First-principles data

According to r2SCAN with spin–orbit coupling, conduction electrons in monoclinic Rb₂Hg₂PdCl₈ [C2/m, no. 12] has a Seebeck coefficient α for a doping density of 1e+18/cm³ at 600 K of -730 μV K⁻¹, a Seebeck coefficient α for a doping density of 1e+19/cm³ at 600 K of -531 μV K⁻¹, a Seebeck coefficient α for a doping density of 1e+20/cm³ at 600 K of -332 μV K⁻¹ and a Seebeck coefficient α for a doping density of 1e+21/cm³ at 600 K of -122 μV K⁻¹.

According to r2SCAN with spin–orbit coupling, conduction electrons in orthorhombic Ag₅SbS₄ [Cmc2₁, no. 36] (remark: The undoped crystal's own electrons and holes change the coefficient by 10 μV/K or more up to 10¹⁸ per cm³ at 900 K, and the second set's often at heavier doping and lower temperature too. Those values hang on the gap, and on giving electrons and holes the same relaxation time. r2SCAN usually makes a gap too narrow. HSE06 gives these bands a gap of 1.54 eV) has a Seebeck coefficient α for a doping density of 1e+18/cm³ at 600 K of -448 μV K⁻¹, a Seebeck coefficient α for a doping density of 1e+19/cm³ at 600 K of -261 μV K⁻¹, a Seebeck coefficient α for a doping density of 1e+20/cm³ at 600 K of -129 μV K⁻¹ and a Seebeck coefficient α for a doping density of 1e+21/cm³ at 600 K of -56 μV K⁻¹.

At the r2SCAN with spin–orbit coupling level, conduction electrons in orthorhombic Na₂CuP [Cmcm, no. 63] (remark: The undoped crystal's own electrons and holes change the coefficient by 10 μV/K or more up to 10¹⁸ per cm³ at 900 K, and the second set's often at heavier doping and lower temperature too. Those values hang on the gap, and on giving electrons and holes the same relaxation time. r2SCAN usually makes a gap too narrow. HSE06 gives these bands a gap of 1.31 eV) shows a Seebeck coefficient α for a doping density of 1e+18/cm³ at 600 K of -505 μV K⁻¹, a Seebeck coefficient α for a doping density of 1e+19/cm³ at 600 K of -311 μV K⁻¹, a Seebeck coefficient α for a doping density of 1e+20/cm³ at 600 K of -153 μV K⁻¹ and a Seebeck coefficient α for a doping density of 1e+21/cm³ at 600 K of -66 μV K⁻¹.

According to HSE06 with spin–orbit coupling, holes in monoclinic TlHP₂O₇ [P2₁/c, no. 14] (remark: The holes are so heavy that they may hop rather than move in bands, which the calculation assumes) has a Seebeck coefficient α for a doping density of 1e+18/cm³ at 600 K of 786 μV K⁻¹, a Seebeck coefficient α for a doping density of 1e+19/cm³ at 600 K of 587 μV K⁻¹, a Seebeck coefficient α for a doping density of 1e+20/cm³ at 600 K of 388 μV K⁻¹ and a Seebeck coefficient α for a doping density of 1e+21/cm³ at 600 K of 187 μV K⁻¹.

According to r2SCAN with spin–orbit coupling, holes in tetragonal AgCuGa₂Se₄ [I-4, no. 82] (remark: The undoped crystal's own electrons and holes change the coefficient by 10 μV/K or more up to 10¹⁸ per cm³ at 600 K and up to 10¹⁹ at 900 K, and the second set's often at heavier doping and lower temperature too. Those values, of which some even have their sign reversed, hang on the gap, and on giving electrons and holes the same relaxation time. r2SCAN usually makes a gap too narrow. HSE06 gives these bands a gap of 1.28 eV) has a Seebeck coefficient α for a doping density of 1e+18/cm³ at 600 K of 584 μV K⁻¹, a Seebeck coefficient α for a doping density of 1e+19/cm³ at 600 K of 436 μV K⁻¹, a Seebeck coefficient α for a doping density of 1e+20/cm³ at 600 K of 256 μV K⁻¹ and a Seebeck coefficient α for a doping density of 1e+21/cm³ at 600 K of 121 μV K⁻¹.

At the r2SCAN with spin–orbit coupling level, holes in Bi2Sn3Se6 [R-3m] (remark: The undoped crystal's own electrons and holes change the coefficient by 10 μV/K or more up to 10¹⁹ per cm³ at 300 K, up to 10²⁰ at 600 K and up to 10²⁰ at 900 K, and the second set's often at heavier doping and lower temperature too. Those values hang on the overlap, and on giving electrons and holes the same relaxation time. r2SCAN can close a real gap. HSE06 gives these bands a gap of 0.06 eV) shows a Seebeck coefficient α for a doping density of 1e+18/cm³ at 600 K of 104 μV K⁻¹, a Seebeck coefficient α for a doping density of 1e+19/cm³ at 600 K of 113 μV K⁻¹, a Seebeck coefficient α for a doping density of 1e+20/cm³ at 600 K of 156 μV K⁻¹ and a Seebeck coefficient α for a doping density of 1e+21/cm³ at 600 K of 68 μV K⁻¹.

According to HSE06 with spin–orbit coupling, electrons in BiZnO3 [R3] has a Seebeck coefficient α for a doping density of 1e+18/cm³ at 600 K of -579 μV K⁻¹, a Seebeck coefficient α for a doping density of 1e+19/cm³ at 600 K of -381 μV K⁻¹, a Seebeck coefficient α for a doping density of 1e+20/cm³ at 600 K of -194 μV K⁻¹ and a Seebeck coefficient α for a doping density of 1e+21/cm³ at 600 K of -60 μV K⁻¹.

According to r2SCAN with spin–orbit coupling, holes in In3GaN4 [Cm] (remark: The undoped crystal's own electrons and holes change the coefficient by 10 μV/K or more up to 10¹⁹ per cm³ at 600 K and up to 10²⁰ at 900 K, and the second set's often at heavier doping and lower temperature too. Those values, of which some even have their sign reversed, hang on the gap, and on giving electrons and holes the same relaxation time. r2SCAN usually makes a gap too narrow. HSE06 gives these bands a gap of 1.02 eV) has a Seebeck coefficient α for a doping density of 1e+18/cm³ at 600 K of -135 μV K⁻¹, a Seebeck coefficient α for a doping density of 1e+19/cm³ at 600 K of 429 μV K⁻¹, a Seebeck coefficient α for a doping density of 1e+20/cm³ at 600 K of 301 μV K⁻¹ and a Seebeck coefficient α for a doping density of 1e+21/cm³ at 600 K of 148 μV K⁻¹.

According to HSE06 with spin–orbit coupling, conduction electrons in tetragonal Ba₃In₂O₅Se [P4/mmm, no. 123] has a Seebeck coefficient α for a doping density of 1e+18/cm³ at 600 K of -397 μV K⁻¹, a Seebeck coefficient α for a doping density of 1e+19/cm³ at 600 K of -208 μV K⁻¹ and a Seebeck coefficient α for a doping density of 1e+20/cm³ at 600 K of -68 μV K⁻¹.

At the HSE06 with spin–orbit coupling level, holes in rhombohedral SrHgO₂ [R-3m, no. 166] shows a Seebeck coefficient α for a doping density of 1e+18/cm³ at 600 K of 738 μV K⁻¹, a Seebeck coefficient α for a doping density of 1e+19/cm³ at 600 K of 540 μV K⁻¹, a Seebeck coefficient α for a doping density of 1e+20/cm³ at 600 K of 349 μV K⁻¹ and a Seebeck coefficient α for a doping density of 1e+21/cm³ at 600 K of 191 μV K⁻¹.

At the HSE06 with spin–orbit coupling level, holes in orthorhombic Rb₂O₂H₂SeCl₄ [Cmc2₁, no. 36] shows a Seebeck coefficient α for a doping density of 1e+18/cm³ at 600 K of 696 μV K⁻¹, a Seebeck coefficient α for a doping density of 1e+19/cm³ at 600 K of 498 μV K⁻¹, a Seebeck coefficient α for a doping density of 1e+20/cm³ at 600 K of 303 μV K⁻¹ and a Seebeck coefficient α for a doping density of 1e+21/cm³ at 600 K of 124 μV K⁻¹.

At the HSE06 with spin–orbit coupling level, holes in monoclinic ScSeS [C2/m, no. 12] shows a Seebeck coefficient α for a doping density of 1e+18/cm³ at 600 K of 664 μV K⁻¹, a Seebeck coefficient α for a doping density of 1e+19/cm³ at 600 K of 468 μV K⁻¹, a Seebeck coefficient α for a doping density of 1e+20/cm³ at 600 K of 285 μV K⁻¹ and a Seebeck coefficient α for a doping density of 1e+21/cm³ at 600 K of 132 μV K⁻¹.

At the r2SCAN with spin–orbit coupling level, holes in MgCdGe2P4 [I-4] shows a Seebeck coefficient α for a doping density of 1e+18/cm³ at 600 K of 627 μV K⁻¹, a Seebeck coefficient α for a doping density of 1e+19/cm³ at 600 K of 431 μV K⁻¹, a Seebeck coefficient α for a doping density of 1e+20/cm³ at 600 K of 252 μV K⁻¹ and a Seebeck coefficient α for a doping density of 1e+21/cm³ at 600 K of 114 μV K⁻¹.

According to r2SCAN with spin–orbit coupling, holes in CsCl-type LiAg (remark: The undoped crystal's own electrons and holes change the coefficient by 10 μV/K or more up to 10²⁰ per cm³ at 300 K, up to 10²¹ at 600 K and up to 10²¹ at 900 K, and the second set's often at heavier doping and lower temperature too. Those values, of which some even have their sign reversed, hang on the overlap, and on giving electrons and holes the same relaxation time. r2SCAN can close a real gap. HSE06 gives these bands no gap) has a Seebeck coefficient α for a doping density of 1e+18/cm³ at 600 K of -6 μV K⁻¹, a Seebeck coefficient α for a doping density of 1e+19/cm³ at 600 K of -6 μV K⁻¹, a Seebeck coefficient α for a doping density of 1e+20/cm³ at 600 K of -6 μV K⁻¹ and a Seebeck coefficient α for a doping density of 1e+21/cm³ at 600 K of -6 μV K⁻¹.

According to r2SCAN with spin–orbit coupling, conduction electrons in monoclinic SbP₃O₉ [Cc, no. 9] has a Seebeck coefficient α for a doping density of 1e+18/cm³ at 600 K of -682 μV K⁻¹, a Seebeck coefficient α for a doping density of 1e+19/cm³ at 600 K of -484 μV K⁻¹, a Seebeck coefficient α for a doping density of 1e+20/cm³ at 600 K of -288 μV K⁻¹ and a Seebeck coefficient α for a doping density of 1e+21/cm³ at 600 K of -106 μV K⁻¹.

At the HSE06 with spin–orbit coupling level, conduction electrons in tetragonal In₂Te₃ [I4₁md, no. 109] shows a Seebeck coefficient α for a doping density of 1e+18/cm³ at 600 K of -605 μV K⁻¹, a Seebeck coefficient α for a doping density of 1e+19/cm³ at 600 K of -407 μV K⁻¹, a Seebeck coefficient α for a doping density of 1e+20/cm³ at 600 K of -219 μV K⁻¹ and a Seebeck coefficient α for a doping density of 1e+21/cm³ at 600 K of -69 μV K⁻¹.

At the HSE06 with spin–orbit coupling level, conduction electrons in monoclinic LaSbO₄ [P2₁/c, no. 14] shows a Seebeck coefficient α for a doping density of 1e+18/cm³ at 600 K of -498 μV K⁻¹, a Seebeck coefficient α for a doping density of 1e+19/cm³ at 600 K of -302 μV K⁻¹ and a Seebeck coefficient α for a doping density of 1e+20/cm³ at 600 K of -128 μV K⁻¹.

At the HSE06 with spin–orbit coupling level, holes in tetragonal Ag₂Cu₂TiS₄ [I-42m, no. 121] shows a Seebeck coefficient α for a doping density of 1e+18/cm³ at 600 K of 714 μV K⁻¹, a Seebeck coefficient α for a doping density of 1e+19/cm³ at 600 K of 516 μV K⁻¹, a Seebeck coefficient α for a doping density of 1e+20/cm³ at 600 K of 321 μV K⁻¹ and a Seebeck coefficient α for a doping density of 1e+21/cm³ at 600 K of 147 μV K⁻¹.

At the HSE06 with spin–orbit coupling level, electrons in LiScP2O7 [P21] shows a Seebeck coefficient α for a doping density of 1e+18/cm³ at 600 K of -745 μV K⁻¹, a Seebeck coefficient α for a doping density of 1e+19/cm³ at 600 K of -547 μV K⁻¹, a Seebeck coefficient α for a doping density of 1e+20/cm³ at 600 K of -349 μV K⁻¹ and a Seebeck coefficient α for a doping density of 1e+21/cm³ at 600 K of -158 μV K⁻¹.

According to HSE06 with spin–orbit coupling, conduction electrons in orthorhombic Ag₂SnSiS₄ [Pmn2₁, no. 31] has a Seebeck coefficient α for a doping density of 1e+18/cm³ at 600 K of -626 μV K⁻¹, a Seebeck coefficient α for a doping density of 1e+19/cm³ at 600 K of -428 μV K⁻¹, a Seebeck coefficient α for a doping density of 1e+20/cm³ at 600 K of -237 μV K⁻¹ and a Seebeck coefficient α for a doping density of 1e+21/cm³ at 600 K of -86 μV K⁻¹.

At the r2SCAN with spin–orbit coupling level, conduction electrons in tetragonal BaU₂O₇ [I4₁/amd, no. 141] (remark: The electrons are so heavy that they may hop rather than move in bands, which the calculation assumes) shows a Seebeck coefficient α for a doping density of 1e+18/cm³ at 600 K of -819 μV K⁻¹, a Seebeck coefficient α for a doping density of 1e+19/cm³ at 600 K of -621 μV K⁻¹, a Seebeck coefficient α for a doping density of 1e+20/cm³ at 600 K of -423 μV K⁻¹ and a Seebeck coefficient α for a doping density of 1e+21/cm³ at 600 K of -224 μV K⁻¹.

At the HSE06 with spin–orbit coupling level, holes in orthorhombic Ca₂NbO₃N [Cmc2₁, no. 36] shows a Seebeck coefficient α for a doping density of 1e+18/cm³ at 600 K of 843 μV K⁻¹, a Seebeck coefficient α for a doping density of 1e+19/cm³ at 600 K of 645 μV K⁻¹, a Seebeck coefficient α for a doping density of 1e+20/cm³ at 600 K of 447 μV K⁻¹ and a Seebeck coefficient α for a doping density of 1e+21/cm³ at 600 K of 250 μV K⁻¹.

According to r2SCAN with spin–orbit coupling, holes in monoclinic ordered SnTe₀.₂Se₀.₈ [C2/m, no. 12] (remark: The undoped crystal's own electrons and holes change the coefficient by 10 μV/K or more up to 10¹⁸ per cm³ at 300 K, up to 10¹⁹ at 600 K and up to 10²⁰ at 900 K, and the second set's often at heavier doping and lower temperature too. Those values, of which some even have their sign reversed, hang on the gap, and on giving electrons and holes the same relaxation time. r2SCAN usually makes a gap too narrow. HSE06 gives these bands a gap of 0.14 eV) has a Seebeck coefficient α for a doping density of 1e+18/cm³ at 600 K of -15 μV K⁻¹, a Seebeck coefficient α for a doping density of 1e+19/cm³ at 600 K of 85 μV K⁻¹, a Seebeck coefficient α for a doping density of 1e+20/cm³ at 600 K of 142 μV K⁻¹ and a Seebeck coefficient α for a doping density of 1e+21/cm³ at 600 K of 70 μV K⁻¹.

At the HSE06 with spin–orbit coupling level, holes in CaAl2TiO6 [C2/c] (remark: The holes are so heavy that they may hop rather than move in bands, which the calculation assumes) shows a Seebeck coefficient α for a doping density of 1e+18/cm³ at 600 K of 810 μV K⁻¹, a Seebeck coefficient α for a doping density of 1e+19/cm³ at 600 K of 612 μV K⁻¹, a Seebeck coefficient α for a doping density of 1e+20/cm³ at 600 K of 413 μV K⁻¹ and a Seebeck coefficient α for a doping density of 1e+21/cm³ at 600 K of 216 μV K⁻¹.